Simulation summary

TaReS4 (P-1), Cl substituting for S (site 3 of 4), 1 in 24
functional: r²SCAN+D3(BJ)
substitution energy E_sub: -0.38 eV

C6 Ge5 Si3 (Cm, monoclinic), antimony substitutional on germanium (Sb_Ge) (site 4 of 5), substituted fraction x = 1/15
functional: PBEsol
substitution energy E_sub: 2.09 eV

Hf2 Rh1 Ti3 (R-3m, rhombohedral), cobalt substitutional on rhodium (Co_Rh), substituted fraction x = 1/4
functional: LDA
remark: doubtful: it includes the strain energy of another functional's geometry
substitution energy E_sub: 0.86 eV

thortveitite-type In2Ge2O7 (C2/m), Pd substituting for Ge, 1 in 6
functional: HSE06
remark: doubtful: it includes the strain energy of another functional's geometry
substitution energy E_sub: 6.94 eV

GeSi7 (R-3m), Sb substituting for Ge, under +0.8% of biaxial strain in the (0001) plane ({111} on the underlying cubic axes), 1 in 4
functional: SevenNet-l3i5 (machine-learned potential)
substitution energy E_sub: 0.08 eV

TeO3 (R-3c), In substituting for Te, 1 in 8
functional: r2SCAN
remark: doubtful
substitution energy E_sub: 4.04 eV

Lu3TlC (Pm-3m), Si substituting for C, 1 in 8
functional: r2SCAN
substitution energy E_sub: 2.65 eV

Li1 Na1 Po1 (P4/nmm, tetragonal), phosphorus substitutional on polonium (P_Po), substituted fraction x = 1/8
functional: PBEsol
substitution energy E_sub: 1.89 eV

Br2 Cl1 H1 K4 (P2/m, monoclinic), sulfur substitutional on chlorine (S_Cl), substituted fraction x = 1/4
functional: PBEsol
substitution energy E_sub: 3.37 eV

Ga4 Sb2 Sn1 Te1 (I-42m, tetragonal), bismuth substitutional on tellurium (Bi_Te), substituted fraction x = 1/4
functional: BEEF-vdW
substitution energy E_sub: 0.86 eV

YCo2Ga2 (I4/mmm), Lu substituting for Y, 1 in 5
functional: HSE06
substitution energy E_sub: 0.20 eV

Ag1 Cu1 Si2 Sr1 (I-4m2, tetragonal), zinc substitutional on silver (Zn_Ag), substituted fraction x = 1/5
functional: r²SCAN+SOC
remark: doubtful: it includes the strain energy of another functional's geometry
substitution energy E_sub: -0.34 eV